Calculated properties

a free-standing (101) film of 6 cation layers cut from tetragonal (P42/nmc) Hf0.5Zr0.5O2, indexed on a 3.6 × 3.6 × 5.2 Å cell, Hf and Zr in alternate planes, bare, doped with 2 In for Hf and 1 O vacancy per 45 Å² cell, dopants in the outermost cation layer
functional: PBEsol on r2SCAN+rVV10 geometries
remark: the same calculation in r2SCAN+rVV10 missed its lab check; includes the doped film's leaving its phase; the doped film is only metastable with the dopants in the middle; includes a rearrangement of a face with the dopants in the middle
segregation energy from the film's middle (negative if favorable): -0.852 eV per In